Calculations on orthorhombic Pca2₁ HfO2 ((011)-oriented layer strained biaxially by +2%, whole-crystal polarization flip by way of the tetragonal polymorph) with r2SCAN+rVV10 (remark: not checked against measurements; the tetragonal structure is distorted) yield a switching barrier of 78.0 meV per formula unit, a spontaneous polarization (half the charge switched along c) of 48.2 μC/cm² and a spontaneous polarization (normal to the film) of 33.4 μC/cm². With LDA, we obtain for an anatase TiO2 supercell of 8 formula units with 1 La substituting for Ti and 1 F for O (most stable of the configurations considered, cell and ions relaxed without stress, Cm (No. 8), a ≤ b along the ideal anatase axes) (remark: the same calculation in PBEsol on the r2SCAN+rVV10 structure missed its lab check; functionals give different space groups) an optical permittivity along a of 5.75, an optical permittivity along b of 6.30 and an optical permittivity along c of 5.80. With r2SCAN+rVV10, we obtain for Cu3 supported on Si(100)-2×1 saturated with NH2 and H (one of each per dimer, all NH2 on the same side of the row) (most stable structure located, not reacted with the substrate) (remark: this method missed its lab check; an atom lies within the surface; may include a change of the surface itself; includes the cost of raising sunken adatoms to the surface; rests on an intact structure that is metastable against reacting with the surface; the flat form may be barely stable, or a saddle) a binding energy per atom against isolated adatoms (positive if bound) of 0.60 eV and an energy to detach one atom as an isolated adatom of 1.00 eV. With ωB97X-D3(BJ), we obtain for the gas-phase reaction Mo(MeCp)(CO)(NO) + B(OH)(OSiH3)2 → MoH(OB(OSiH3)2)(MeCp)(CO)(NO) (second reactant: a molecular model of boron's hydroxyl; surface modeled: silica) a Hirshfeld charge on the Mo in the first reactant of 0.43 e, a H-O distance (reacting bond in the second reactant) of 0.96 Å and a H-O Mayer bond order (reacting bond in the second reactant) of 0.91. Calculations on the gas-phase reaction AlMe3 + H2O → AlMe2(OH) + CH4 with PBE0-D3(BJ) (remark: not checked against measurements; the reactants first form a complex; the barrier from the reactants' complex may be much higher) yield an activation enthalpy at 298 K (one step, from separated reactants) of -21.2 kJ/mol and an activation entropy at 298 K and 1 bar (one step, from separated reactants) of -150 J/(mol K). With r2SCAN+rVV10, we obtain for w-GaN with 12.5% Ti and 4.17% compensating vacancies on the cation sublattice (unstressed single-domain crystal, disorder represented by a single Ga40Ti6N48 quasirandom cell) a clamped-ion piezoelectric constant e33 of -0.92 C/m², an internal-strain part of the piezoelectric constant e33 of 1.90 C/m² and a clamped-ion elastic constant C33 of 434 GPa. With r2SCAN + transition-state theory with r2SCAN vibrations, we obtain for an Al vacancy in Al5W in P6322 (remark: this method missed its lab check on diffusion in compounds) a log10 of the defect's own diffusion coefficient in cm²/s at 300 °C (in the basal plane) of -7.7. With ωB97X-D3(BJ), we obtain for gaseous MoCpH2⁻ (quintet, anion of: (cyclopentadienyl)dihydridomolybdenum) a shortest Mo-C distance (center to ligand) of 2.489 Å, a longest Mo-C distance (center to ligand) of 2.515 Å, a Mo-H distance (center to ligand) of 1.793 Å, a Cp-Mo-H angle of 130 degrees and a H-Mo-H angle of 100 degrees.